According to HSEsol, ZnSi3P2 (I-4m2) has a net magnetic moment μ of 0.00 μB/atom.

According to r²SCAN, the (10-10) surface of K4Zn7Sn6Sb10 (R3c) (remark: may be polar) has a surface formation energy of 0.40 J m⁻².